DFT results

Within r²SCAN, BaY2O4 in Pnma (at 600 K) is found to have a κ_L of 2.8 W m⁻¹ K⁻¹, a κ_L (isotopically pure) of 2.8 W m⁻¹ K⁻¹, a κ_L at 100 nm grain size of 2.3 W m⁻¹ K⁻¹, a lattice thermal diffusivity α_L of 1.1 mm²/s, a C_V/V of 2.54 MJ/(m³ K) and a heat-capacity-weighted anharmonic linewidth (% of frequency) of 4.8.